First-principles data

Si on Zn's site next to a vacancy of Zn in wurtzite ZnO (P63mc) (charge +2, spin 1, about Cs symmetry, nucleus: Zn with 4 O at 1.93 to 2.01 Å, 2.01 Å from the atom with the most spin, mean of 2 alike) was studied in PBEsol on HSE06 geometries, where its ⁶⁷Zn quadrupolar coupling constant C<sub>Q</sub> equals 8.61 MHz and its spin density integrated over the atom's Voronoi cell equals 0.021 electrons.

Si<sub>Ga</sub>-v<sub>Zn</sub> in monoclinic InGaZnO<sub>4</sub> (No. 10) (Ga and Zn ordered in rows, charge 0, spin 1/2, about C1 symmetry, nucleus: Zn with 4 O at 1.97 to 1.99 Å, 1.99 Å from the atom with the most spin) was studied in r2SCAN on HSE06 geometries (remark: this charge is never the stable one), where its ⁶⁷Zn quadrupolar coupling constant C<sub>Q</sub> equals 10.2 MHz and its spin density integrated over the atom's Voronoi cell equals 0.005 electrons.